Computed values

We ran r²SCAN+rVV10 on CoPt3Te8 (C2/m) and found that its average net Bader charge per Co atom is 0.16 e, its average net Bader charge per Pt atom is -0.46 e and its average net Bader charge per Te atom is 0.15 e.